DFT results

Task: estimate the LDA result for Zr5Te6 [P-3m1] (remark: doubtful: it includes the strain energy of another functional's geometry).
Answer: ΔEf -0.96 eV/atom

Task: estimate the vdW-DF3-opt1 result for YMg₄Ca₅ [P4/mmm, No. 123] (remark: doubtful: it includes the strain energy of another functional's geometry).
Answer: ΔEf -0.04 eV/atom